| crystal | method | result |
|---|---|---|
| Ru (10$\bar{1}$1) GB with C at both interstitial site 3 and the small-volume substitutional site | DFT-r2SCAN | segregation energy per defect -0.819 eV; boundary energy -1.42 J/m²; excess volume 1.02 Å; specific resistance 0.8124 fΩ m² |
| Cu Σ5(310) GB with S inserted into cavity 1 | r2SCAN (VASP, on a learned potential's structure, mesh ang: 32) | segregation energy per defect -0.721 eV |
| a Σ5(310) grain boundary in Mo with C in hole 1 and C in hole 2 | PET-MAD (a learned potential) | segregation energy per defect -1.83 eV; boundary energy -2.09 J/m²; excess volume 0.751 Å |
| Ir Σ11(113) grain boundary with H at interstitial site 2 and Cl substituted at the tight site | PET-MAD (a learned potential) | segregation energy per defect -0.693 eV; boundary energy -1.35 J/m²; excess volume 1.62 Å |
| (11$\bar{2}$4) ruthenium grain boundary containing an interstitial oxygen impurity in cavity 1 | PET-MAD (a learned potential) | segregation energy per defect -0.97 eV; excess volume 0.418 Å |
| (11$\bar{2}$2) GB in Ru with O and C interstitials at sites 2 and 3 respectively | PET-MAD (a learned potential) | segregation energy per defect -0.901 eV; boundary energy -0.683 J/m²; excess volume 0.535 Å |
| Σ9(221) grain boundary in Co with P at interstitial site 1 | r2SCAN (our DFT code) | segregation energy per defect -0.482 eV; boundary energy 0.87 J/m² |
| a Σ13(320) grain boundary in Mo with S in hole 1 and C in hole 2 | r2SCAN (our DFT code, relaxing) | segregation energy per defect -2.42 eV; excess volume 0.551 Å; specific resistance 1.114 fΩ m² |
| a Σ5(310) grain boundary in Ir with its tight atom taken out | PET-MAD (a learned potential) | segregation energy per defect -0.342 eV; boundary energy 2.41 J/m²; excess volume 0.765 Å |
| a Σ9(221) grain boundary in Cu with its roomy atom taken out | PET-MAD (a learned potential) | segregation energy per defect -1.14 eV; excess volume 0.326 Å |
| Rh Σ3(111) with substitutional Cl at one expanded GB site and substitutional F at one compressed GB site in a cell of 3 times the boundary area | DFT-r2SCAN | segregation energy per defect -1.24 eV; boundary energy -2.00 J/m²; excess volume 2.52 Å; specific resistance 1.504 fΩ m² |
| Ru(10$\bar{1}$1) GB in a 2× supercell with one S_Ru at the expanded site and another at the compressed site | PET-MAD (a learned potential) | segregation energy per defect -0.314 eV; boundary energy 0.0171 J/m²; excess volume 1.13 Å |
| P-doped Rh Σ3(111) GB (open and compact sites both substituted, 2-fold cell) | DFT-r2SCAN | segregation energy per defect -0.666 eV; boundary energy -1.60 J/m²; excess volume 1.74 Å; specific resistance 1.255 fΩ m² |
| Rh Σ11(113) GB with F substituted at its most open site | PET-MAD (a learned potential) | segregation energy per defect -1.43 eV; boundary energy -1.49 J/m²; excess volume 0.982 Å |
| a Σ5(310) grain boundary in Cu with S in hole 1 and C in hole 2 | PET-MAD (a learned potential) | segregation energy per defect -0.673 eV; boundary energy -0.122 J/m²; excess volume 1.26 Å |
| a Σ11(113) grain boundary in Rh with N in hole 1 | DFT-r2SCAN | segregation energy per defect -0.0609 eV; boundary energy 0.42 J/m²; excess volume 0.580 Å |
| Σ27(115) CSL boundary in rhodium with interstice 1 occupied by Cl and interstice 3 by O | PET-MAD (a learned potential) | segregation energy per defect -0.76 eV; boundary energy -0.0365 J/m²; excess volume 1.36 Å |
| Σ17(334) grain boundary in Mo with its roomy atom taken out and its tight atom taken out, in a 2-fold cell | PET-MAD (a learned potential) | segregation energy per defect -1.04 eV; excess volume 0.312 Å |
| 4-fold supercell of the rhodium Σ3(111) grain boundary containing an open-site vacancy and a compressed-site vacancy | PET-MAD (a learned potential) | segregation energy per defect -0.136 eV; excess volume 0.800 Å |
| a Σ17(410) grain boundary in Mo, second form, with C in hole 1 and C in hole 2 and O for its tight atom | LDA (Quantum ESPRESSO, on a learned potential's structure) | segregation energy per defect -2.24 eV; boundary energy -0.438 J/m² |
| Σ11(113) grain boundary in Cu with C at interstitial site 1 (2-fold supercell) | DFT-r2SCAN | segregation energy per defect -0.862 eV; boundary energy -0.295 J/m²; excess volume 0.309 Å; specific resistance 0.5356 fΩ m² |
| a Σ17(530) grain boundary in Mo with O in hole 3 | PET-MAD (a learned potential) | segregation energy per defect -2.22 eV; boundary energy 0.558 J/m²; excess volume 0.349 Å |
| Σ3(112) tungsten grain boundary with hydrogen segregated to interstitial site 1 | PET-MAD (a learned potential) | segregation energy per defect -0.593 eV; boundary energy -0.0416 J/m²; excess volume 0.180 Å |
| 2-fold supercell of a Σ19(331) grain boundary in copper with interstitial oxygen at site 1 and sulfur replacing the host atom at the compressed site | PET-MAD (a learned potential) | segregation energy per defect -0.648 eV; excess volume 1.04 Å |